formula	symmetry	method	cell volume per atom [A^3/atom]
ScZrCu2	P4mm	r²SCAN	17
trigonal MgSiN₂	P3m1	GGA-PBEsol	11